At the PBEsol on HSE06 geometries level, substitutional B on the Ga site adjacent to a H interstitial defect in cubic AsGa (q = 0, S = 1/2, approximately C_3v symmetry) shows a N↑ − N↓ summed over all As atoms of 0.64 electrons, a N↑ − N↓ summed over all B atoms of 0.11 electrons, a N↑ − N↓ summed over all Ga atoms of 0.14 electrons and a N↑ − N↓ summed over all H atoms of 0.12 electrons.
According to DD-PBE0 on HSE06 geometries, substitutional As on the N site adjacent to substitutional Fe on the Ga site in wurtzite GaN (charge state +1, S = 2, approximately C_3v symmetry) (remark: may be spin-contaminated) has a N↑ − N↓ summed over all As atoms of -0.18 electrons, a N↑ − N↓ summed over all Fe atoms of 3.56 electrons, a N↑ − N↓ summed over all Ga atoms of 0.10 electrons and a N↑ − N↓ summed over all N atoms of 0.51 electrons.